DFT results

When the surface reaction CH2NH_ads → CH2N_ads + H_ads on CoSi2(110), Co/Si termination is calculated with rev-vdW-DF2 (remark: this method missed its lab check), the transition-state energy relative to the adsorbed reactant is 1.29 eV and the apparent activation energy relative to the gas-phase reactant is -0.65 eV.
We ran optB88-vdW//rev-vdW-DF2 on the reaction MoO2(acac)2* → MoO(acac)2* + O* on Mo(111) (acac: acetylacetonate) (remark: the same calculation in rev-vdW-DF2 missed its lab check; only an estimate, as no saddle converged) and found that its transition-state energy relative to the adsorbed reactant is 0.50 eV and its apparent activation energy relative to the gas-phase reactant is -6.37 eV.
When the reaction Ir(EtCp)(CO)2* → Ir(EtCp)(CO)* + CO* on Ir(111) precovered with 1.9 (EtCp) per nm² (1.61 nm² cell) is calculated with r2SCAN+rVV10//rev-vdW-DF2 (remark: the same calculation in rev-vdW-DF2 missed its lab check on clean surfaces' barriers; an adsorbate's ring lies on the surface, and has nearly left its metal), the transition-state energy relative to the adsorbed reactant is 0.33 eV.
We ran optB88-vdW//rev-vdW-DF2 on the surface reaction AlH(CH3)2Cl_ads → AlH(CH3)2_ads + Cl_ads on RuAl(110), Al/Ru termination (remark: the same calculation in rev-vdW-DF2 missed its lab check; the saddle is mainly another motion than the bond's breaking; further bonds break past the saddle) and found that its transition-state energy relative to the adsorbed reactant is 0.00 eV.
We ran rev-vdW-DF2 on the CH3CH(CH3)NH* → CH3CH(CH3)N* + H* step on the (101) face of Al/Cu-terminated θ-CuAl2 (remark: this method missed its lab check) and found that its transition-state energy relative to the adsorbed reactant is 1.37 eV.
We ran RPBE//rev-vdW-DF2 on the reaction AlH2(N(CH3)3)* → AlH2* + N(CH3)3* on Al-terminated D023-ZrAl3(110) and found that its transition-state energy relative to the adsorbed reactant is 0.53 eV.
When CF* → C* + F* on Rh(100) is calculated with r2SCAN+rVV10//rev-vdW-DF2 (remark: the same calculation in rev-vdW-DF2 missed its lab check), the transition-state energy relative to the adsorbed reactant is 0.99 eV.
We ran RPBE//rev-vdW-DF2 on the reaction SiH4* → SiH3* + H* on Si-terminated Mo3Si(110) precovered with 3.7 PF3 per nm² (1.35 nm² cell) (remark: the layer rearranges into a higher form than its reference, and a lower one may exist) and found that its transition-state energy relative to the adsorbed reactant is 0.20 eV, its ETS − E(separately adsorbed products) is 0.06 eV, its apparent activation energy relative to the gas-phase reactant is 0.04 eV and its change in transition-state energy from the clean surface, with both energies relative to the gas is 0.67 eV.
When *CNH → *CN + *H on Ni2Al3(10-11) (Al-terminated) is calculated with optB88-vdW//rev-vdW-DF2 (remark: the same calculation in rev-vdW-DF2 missed its lab check), the transition-state energy relative to the adsorbed reactant is 1.48 eV.
We ran rev-vdW-DF2 on the reaction Al(C2H5)3* → Al(C2H5)2* + C2H5* on Al/Ni-terminated NiAl(110) precovered with 3.0 Me-amd per nm² (1.64 nm² cell, Me-amd: N,N'-dimethylacetamidinate) (remark: this method missed its lab check on clean surfaces' barriers; the barrier may be too high, as the path starts above the reactants' lowest state) and found that its transition-state energy relative to the adsorbed reactant is 1.74 eV and its apparent activation energy relative to the gas-phase reactant is 1.18 eV.
When the surface reaction cyclo[CH2CH2CH2CH2CHCH]* -> cyclo[CH2CH2CH2CHCHCH]* + H* on the (131) face of C54 TiSi2, Si/Ti-terminated, in the a < b < c setting is calculated with r2SCAN+rVV10//rev-vdW-DF2 (remark: the same calculation in rev-vdW-DF2 missed its lab check), the transition-state energy relative to the adsorbed reactant is 0.49 eV and the apparent activation energy relative to the gas-phase reactant is -0.79 eV.
When Ru(acac)2(CO)2(ads) → Ru(acac)2(CO)(ads) + CO(ads) on Al-precovered Ru(0001) (13.2 Al/nm²) (1.59 nm² cell, acac: acetylacetonate) is calculated with optB88-vdW//rev-vdW-DF2 (remark: the same calculation in rev-vdW-DF2 missed its lab check on clean surfaces' barriers; the surface itself rearranges; the barrier may be far too high, as the path may not begin at the reactant's lowest pose; the search may have missed a lower arrangement of the layer), the transition-state energy relative to the adsorbed reactant is 1.50 eV.
When the elementary step Hf(NH3)I* → HfI* + NH3* on HfN(100) with mixed Hf/N termination is calculated with optB88-vdW//rev-vdW-DF2 (remark: the same calculation in rev-vdW-DF2 missed its lab check; the saddle is mainly another motion than the bond's breaking), the transition-state energy relative to the adsorbed reactant is 0.67 eV.
We ran optB88-vdW//rev-vdW-DF2 on the reaction Al(N(CH3)2)2(iPr-amd)* → Al(N(CH3)2)(iPr-amd)* + N(CH3)2* on Al/Cu-terminated η2-CuAl(001) (axes b < c < a) (iPr-amd: N,N'-diisopropylacetamidinate) (remark: the same calculation in rev-vdW-DF2 missed its lab check) and found that its transition-state energy relative to the adsorbed reactant is 0.41 eV and its apparent activation energy relative to the gas-phase reactant is -2.34 eV.
When MoO2Br2* → MoO2Br* + Br* on Mo-precovered, Si-terminated tetragonal MoSi2(112) (19.4 Mo/nm²) (surface cell area 1.24 nm²) is calculated with optB88-vdW//rev-vdW-DF2 (remark: the same calculation in rev-vdW-DF2 missed its lab check on clean surfaces' barriers; the surface itself rearranges; an adsorbed state may be short-lived; it may split as it lands; the layer rearranges into a lower form than its reference; only an estimate, as no saddle converged), the transition-state energy relative to the adsorbed reactant is 0.13 eV.
When bond scission in Al(CH3)3* to give Al(CH3)2* and CH3* on Al-terminated Al3Ta(110) with a pre-existing Cl adlayer of 8.6 atoms per nm² (surface cell area 1.4 nm²) is calculated with rev-vdW-DF2 (remark: this method missed its lab check on clean surfaces' barriers; the surface itself rearranges; the layer rearranges into a lower form than its reference; the layer has a lower arrangement that the search missed; counts from the reactant's rearranged layer; the top may be too high, as its layer is in a higher form than the reactant's; may include a further rebuilding of the surface; only an estimate, as no saddle converged), the transition-state energy relative to the adsorbed reactant is 0.83 eV.